Compound	Symmetry	Functional	Optical absorption edge at 1 μm⁻¹ (direct transitions only) [eV]	Calculated offset of the absorption onset above the band gap [eV]	Optical absorption edge at 10 μm⁻¹ (direct transitions only) [eV]	Direct-transition absorption coefficient α(589 nm) [per μm]	Theoretical maximum power conversion efficiency of a 0.5 μm thick solar cell from direct absorption [%]
NaCaCrCl6 (sodium calcium chromium chloride)	P-31c, No. 163	r²SCAN+U+rVV10 shifted to the HSE06 gap	4.21	0.10	4.81	0.00	0.0
Ba1 C1 Cl2 N2 Yb1	Cm, No. 8	r²SCAN shifted to the HSE06 gap	2.93	0.15	3.20	0.00	5.3
C8H14N4OS	P-1, No. 2	r²SCAN+rVV10 shifted to the HSE06 gap	4.06	0.04	4.23	0.00	0.0
K2Mg(SO4)2·2H2O	P-1, No. 2	r²SCAN shifted to the HSE06 gap	8.57	1.22	9.37	0.00	0.0
Cs2Zr(BO3)2	R-3m	r²SCAN+rVV10 shifted to the HSE06 gap	6.20	1.01	6.54	0.00	0.0
KBa2P5O15	Pc	r²SCAN shifted to the HSE06 gap	7.97	0.84	8.90	0.00	0.0
Ni1 O1 S1 Zn1	P63mc, No. 186	r²SCAN shifted to the HSE06 gap	2.88	0.06	3.06	0.00	6.1
silver tetrafluoroaurate	I4/mcm, No. 140	r²SCAN shifted to the HSE06 gap	2.85	0.18	3.02	0.00	6.2
LiGaPaBr6	P-31c	r²SCAN+rVV10 shifted to the HSE06 gap	4.47	1.26	4.78	0.00	0.5
Yb2Cu(SO4)2(TeO3)2	P-1	r²SCAN shifted to the HSE06 gap	4.19	0.06	4.19	0.00	0.0
P1 Pb1 S4 Tl1	Pnma, No. 62	r²SCAN+rVV10 shifted to the HSE06 gap	2.96	0.22	3.38	0.00	4.7
C10H10O6	P-1	r²SCAN+rVV10 shifted to the HSE06 gap	4.49	0.05	4.56	0.00	0.0
Sr3CoTa2O9 (strontium cobalt tantalum oxide)	P-3m1, No. 164	r²SCAN+U shifted to the HSE06 gap	3.99	0.58	5.18	0.00	0.1
MgZnMnO4 (magnesium zinc manganese oxide)	Imma, No. 74	r²SCAN+U shifted to the HSE06 gap	3.64	0.67	4.06	0.00	0.7
Li4P2O7	C2/c	r²SCAN shifted to the HSE06 gap	8.51	0.96	9.19	0.00	0.0
NaCrP2S7	C2	r²SCAN shifted to the HSE06 gap	3.09	0.06	3.46	0.00	3.5